Q: What does DFT-LDA give for Nb2AgC [R-3m, no. 166]?
A: The E_form is -0.30 eV atom⁻¹.

Q: What does r2SCAN meta-GGA give for AgTlSe2 [R-3m, no. 166]?
A: The crystal density is 8.357 g/cm^3, the mean nearest-neighbour distance is 2.824 angstrom, the cell length a is 4.058 angstrom, the c lattice constant is 19.66 angstrom and the average of the 6 shortest interatomic distances from the Tl site is 2.934 angstrom.

Q: What does DFT (PBEsol) give for GaB2N2P [I-4m2] (+1.2% biaxial strain in the (001) plane)?
A: The calculated band gap is 0.77 eV.

Q: What does r2SCAN+D3(BJ) give for BaAlGaB2O7 [R3] (remark: doubtful: it includes the strain energy of another functional's geometry)?
A: The E_form is -2.80 eV atom⁻¹.

Task: estimate the MACE-MPA-0 (machine-learned potential) result for Ge5S2SeTe2 [C2/m, no. 12].
Answer: V/N 23.3 Å³ per atom

Q: What does DFT (PBEsol) give for CdGa4Sb4Se [R3m, no. 160]?
A: The c44 is 23.83 GPa, the ν (Hill average) is 0.272, the speed of sound (longitudinal, polycrystalline) is 3.967 km s⁻¹, the speed of sound (shear waves, polycrystal) is 2.222 km s⁻¹ and the Debye temperature Θ_D from the average sound velocity is 241.1 K.

Task: estimate the PBEsol on HSE06 bands+SOC result for AlBNP [P3m1, no. 156] (pressure: 15 GPa).
Answer: μ_n (directional avg., T = 300 K) 406.9 cm2/V·s, electron mobility perpendicular to the c axis at 300 K 351.0 cm2/V·s, electron mobility μ_e in the c direction at 300 K 518.9 cm2/V·s, 300 K hole mobility μ_p, avg. over crystal directions 210.6 cm2/V·s, basal-plane μ_p at 300 K 287.0 cm2/V·s and μ_h,c (300 K) 57.91 cm2/V·s

Task: estimate the r2SCAN0 result for In3AlP3As [Pmm2, no. 25].
Answer: calculated band gap 2.45 eV

Q: What does RS-DDH give for Na2HgBr3Cl [Cm, no. 8]?
A: The calculated minimum vertical band gap is 4.603 eV.

Q: What does HSE06 hybrid DFT give for Ti2MoZr6N3 [C2/m]?
A: The D(E) averaged from about 0.4 eV below to about 0.4 eV above E_F is 0.528 states/eV per atom.

Task: estimate the DFT-LDA result for Ca4As2BrI [R-3m, no. 166] (+3% shear, axes [11-20] and [1-100]).
Answer: E(ε) − E(0) 2.203 meV atom⁻¹ and shearing stress 0.849 GPa

Q: What does DFT (PBEsol) give for SiO2 [C2]?
A: The min. optical phonon freq. at Γ (imag. as negative) is 34.79 cm^-1.